Simulation summary

F_O in La6MoO12 [R-3] (site (0.04, 0.18, 0.89), multiplicity 18, Wyckoff letter f) was studied in r2SCAN with HSE06 band edges (remark: further charges may be stable), where its unpaired-spin count for q = +1 equals 0.00 and its unpaired-spin count for q = 0 equals 1.
Within r2SCAN with HSE06 band edges, Mn_W in SrWON2 [P1] (at (0.1, 0.16, 0.61), Wyckoff 1a) (remark: further charges may be stable) is found to have an unpaired-spin count for q = +1 of 0.00 and an unpaired-spin count for q = -2 of 3.
Within r2SCAN with HSE06 band edges, H_i in InTa(PO4)2(SO4) [Cc] is found to have an unpaired-spin count for q = +1 of 0.00, an unpaired-spin count for q = 0 of 1 and an unpaired-spin count for q = -1 of 0.00.
Within r2SCAN+rVV10 with HSE06 band edges, H_i in W7MoSe16 [P-6m2] is found to have an unpaired-spin count for q = +1 of 0.00, an unpaired-spin count for q = 0 of 1 and an unpaired-spin count for q = -1 of 0.00.
Within r2SCAN+rVV10 with HSE06 band edges, Li_i in O'-form P2O5 is found to have an unpaired-spin count for q = +1 of 0.00 and an unpaired-spin count for q = 0 of 1.
Se vacancy in CdBe2Se3 [Fdd2] (site 16b at 0.0 0.26 0.14) was studied in r2SCAN with HSE06 band edges (remark: further charges may be stable), where its unpaired-spin count for q = +2 equals 0.00, its unpaired-spin count for q = 0 equals 0.00 and its unpaired-spin count for q = -1 equals 1.
Ni_Ca in alpha-CaSiN2 (direct coordinates 0.24 0.51 0.57, Wyckoff symbol 8c) was studied in r2SCAN with HSE06 band edges (remark: further charges may be stable), where its unpaired-spin count for q = 0 equals 2, its unpaired-spin count for q = -1 equals 1, its unpaired-spin count for q = -2 equals 0.00 and its unpaired-spin count for q = -4 equals 0.00.
Mg on Ga's site in GaAl7N8 [Cm] was studied in r2SCAN with HSE06 band edges (remark: further charges may be stable), where its unpaired-spin count for q = 0 equals 1 and its unpaired-spin count for q = -1 equals 0.00.
Within r2SCAN with HSE06 band edges, W vacancy in La2WO6 [Pmn21] (site 2a at 0 0.25 0.52) is found to have an unpaired-spin count for q = -6 of 0.00.
Within r2SCAN with HSE06 band edges, V on Ti's site in TiAs2O7 [C2/c] is found to have an unpaired-spin count for q = +1 of 0.00, an unpaired-spin count for q = 0 of 1, an unpaired-spin count for q = -1 of 2 and an unpaired-spin count for q = -3 of 0.00.
B_C in Al4CO4 [Cmc21] was studied in r2SCAN with HSE06 band edges (remark: further charges may be stable), where its unpaired-spin count for q = +1 equals 2, its unpaired-spin count for q = 0 equals 1 and its unpaired-spin count for q = -1 equals 0.00.
Fe_Cu in YCuTeS [P21/c] was studied in r2SCAN with HSE06 band edges (remark: further charges may be stable), where its unpaired-spin count for q = +2 equals 5, its unpaired-spin count for q = +1 equals 4 and its unpaired-spin count for q = 0 equals 3.
Within r2SCAN with HSE06 band edges, O_F in ZnTaO3F [P-1] (remark: further charges may be stable) is found to have an unpaired-spin count for q = 0 of 1 and an unpaired-spin count for q = -1 of 0.00.
V_Ga in wurtz-stannite AgCd2GaS4 was studied in r2SCAN with HSE06 band edges (remark: further charges may be stable), where its unpaired-spin count for q = +3 equals 0.00, its unpaired-spin count for q = +2 equals 1, its unpaired-spin count for q = +1 equals 0.00, its unpaired-spin count for q = -1 equals 0.00, its unpaired-spin count for q = -2 equals 1 and its unpaired-spin count for q = -3 equals 0.00.
Within r2SCAN with HSE06 band edges, Ta_i in M'-YTaO4 is found to have an unpaired-spin count for q = -1 of 0.00.
Within r2SCAN with HSE06 band edges, Si_Be in MgBeSi2P4 [I-4] (remark: further charges may be stable) is found to have an unpaired-spin count for q = +2 of 0.00, an unpaired-spin count for q = +1 of 1 and an unpaired-spin count for q = 0 of 0.00.